Simulation summary

| Compound | Space group | Theory | Result | measured |
|---|---|---|---|---|
| Ca3IrO6 | R-3 | r2SCAN and HSE06 | ε∞ 4.31; vibrational part of the static dielectric constant 7.69; real part of the refractive index 2.08; birefringence δ 0.076; sub-gap reflectivity R 0.122; αel 17.3 Å³ per formula unit | - |
| CrCl3 (chromium chloride) | C2/m | HSE06 hybrid DFT | ε∞ 3.70; real part of the refractive index 1.92; birefringence δ 0.235; sub-gap reflectivity R 0.100; αel 10.1 Å³ per formula unit | refractive index = 2 (at 589 nm, only one index listed) |
| MgNb4O10 (magnesium niobium oxide) | P1 | HSE06 hybrid DFT | ε∞ 6.55; real part of the refractive index 2.56; birefringence δ 0.516; sub-gap reflectivity R 0.192; αel 27.5 Å³ per formula unit | - |
| MgCr2F12 (magnesium chromium fluoride) | P-1 | HSE06 hybrid DFT | ε∞ 2.60; real part of the refractive index 1.61; birefringence δ 0.022; sub-gap reflectivity R 0.055; αel 14.6 Å³ per formula unit | - |
| GeO4PbSr | P2_12_12_1 | r2SCAN meta-GGA | ε∞ 3.97; vibrational part of the static dielectric constant 11.8; real part of the refractive index 1.99; birefringence δ 0.037; sub-gap reflectivity R 0.110; αel 13.0 Å³ per formula unit | - |
| K2Ga2O(BO3)2 | P321 | r2SCAN meta-GGA | ε∞ 2.53; vibrational part of the static dielectric constant 4.56; real part of the refractive index 1.59; birefringence δ 0.074; sub-gap reflectivity R 0.052; αel 14.9 Å³ per formula unit | - |
| Cu2S2Se2SiZn | C2 | HSE06 hybrid DFT | ε∞ 6.56; real part of the refractive index 2.56; birefringence δ 0.064; sub-gap reflectivity R 0.192; αel 24.1 Å³ per formula unit | - |
| Ag3O8P2Rh | C2/m | HSE06 hybrid DFT | ε∞ 4.02; real part of the refractive index 2.01; birefringence δ 0.044; sub-gap reflectivity R 0.112; αel 19.9 Å³ per formula unit | - |